We ran SCAN+rVV10 on YNiB<sub>2</sub> (yttrium nickel boride) (Amm2) (+0.75% axial strain in the [100] direction) and found that its electronic density of states near the Fermi level (within about 0.2 eV) is 0.558 states/eV per atom, its mean magnitude of the group velocity on the Fermi surface is 2.889 10⁵ m/s, its total energy per atom referenced to zero strain is 0.809 meV atom⁻¹ and its axial stress under uniaxial loading (tensile positive) is 1.189 GPa.